| Crystal | Space group | Case | Functional | Remark | Result | expt. |
|---|---|---|---|---|---|---|
| Ti2IrPtCu2Al2 | P-4m2, no. 115 | neutral missing Pt atom (VPt), 32-atom cell, from the pure elements | SOGGA11 | doubtful: it includes the strain energy of another functional's geometry | formation energy 2.97 eV | - |
| Zr2N2O | I4/mmm, no. 139 | (100) facet, 6.0 Å film | r²SCAN+rVV10 | - | ionization energy 4.77 eV | - |
| Sn4S5 | I4/m, no. 87 | neutral missing Sn atom (VSn), 36-atom cell | r2SCAN | - | density of states within about 0.4 eV of the Fermi level 0.321 states/eV per atom | - |
| ZnSe | P4_2/mnm, no. 136 | - | vdW-DF-cx | - | formation energy -0.56 eV per atom | ZnSe (zincblende, F-43m): formation enthalpy -163.2 kJ/mol (300 K) |
| Ag4GeSb3Te8 | R-3m, no. 166 | - | LDA | - | bulk modulus 67 GPa | - |
| FeCo2Ni | R3m, no. 160 | - | PBEsol+DMFT | - | largest lasting moment of a d shell in the paramagnet 1.555 μB; largest instantaneous moment of a d shell 2.280 μB | - |
| UO2F2 | - | Se substituting for F in a sheet, 1 in 14 | PBEsol+U | doubtful: the result may have an error that comes from the set-up or the analysis | electron affinity 7.20 eV | - |
| ordered HgS0.25Te0.75 | P-4m2, no. 115 | Hg-site Zn (ZnHg) (next to 4 Te), 1 in 16 | r2SCAN | - | lattice constant a 4.553 Å; lattice constant c 12.61 Å; mean distance from the doped site to its 4 nearest neighbours 2.666 Å; change in volume per atom -1.386 % | - |
| KTiF2Cl2 | P4/mmm | Sr substituting for K, 1 in 4 | HISS | - | density of states within about 0.4 eV of the Fermi level 0.149 states/eV per atom; spin polarisation near the Fermi level 100 %; net spin moment of the cell 5 μB; largest spin moment on one atom 0.960 μB | - |
| Mg3Ni2PdGa3 | P-6, no. 174 | - | PBEsol | - | formation energy -0.40 eV per atom | - |
| cubic ScN | - | Sc-site La (LaSc), 1 in 16 | HSE06 | - | substitution energy 3.78 eV | - |
| ZrTiSn | - | (001) slab, about 8 Å thick (on the ordered crystal's own axes), with Ga for the outermost Sn | PBEsol+SOC | - | work function 3.61 eV | - |
| Pb3ZnSTe2Se | Pm, no. 6 | - | PET-OMAD-S (machine-learned potential) | - | transverse speed of sound in a polycrystal 1.322 km/s; elastic Debye temperature 142.0 K | - |
| In2GaAlO6 | P1, no. 1 | - | LDA | - | computed widest gap near the Fermi level 1.343 eV; computed gap between filled and empty levels 1.343 eV | - |
| Hf2FePtSb2 | I-42d, no. 122 | neutral Pt-on-Sb antisite defect (PtSb), 24-atom cell | r2SCAN | - | computed gap between filled and empty levels 0.000 eV | - |
| Hf2ZrCN2 | Immm, no. 71 | (001) facet, 9.7 Å film | optPBE-vdW | - | work function 3.33 eV | - |
| MgZn5S4Se2 | Cm, no. 8 | neutral interstitial Cu atom (Cu_i), 24-atom cell, from the pure elements | r²SCAN+D4 | - | formation energy 3.07 eV | - |
| Pd11PtAl4 | Amm2 | - | EAM (force field) | doubtful | transverse speed of sound in a polycrystal 2.136 km/s; elastic Debye temperature 289.8 K | - |
| Ta3AsP2 | P-6m2 | (11-20) surface, 8.3 Å film | r²SCAN+SOC | doubtful: it includes the strain energy of another functional's geometry | surface energy 2.47 J/m² | - |
| HfNb2CN2 | I4mm, no. 107 | (110) facet, 4.4 Å film | v2-sregTM | - | density of states within about 0.2 eV of the Fermi level 0.498 states/eV per atom | - |
| Mg2ZrRh | C2/m, no. 12 | - | r²SCAN+rVV10 | - | density of states within about 0.4 eV of the Fermi level 0.512 states/eV per atom | - |
| Mg2GeSiO6 | P2_1/c, no. 14 | - | LDA | - | computed band gap 4.36 eV | - |
| palmierite-type Ba3Nb2O8 | R-3m, no. 166 | - | HSE06 | - | computed band gap 6.17 eV | - |
| Ru3B | Cmcm, no. 63 | (110) facet, 5.3 Å film | PET-OMAD-S (machine-learned potential) | - | surface energy 3.54 J/m² | - |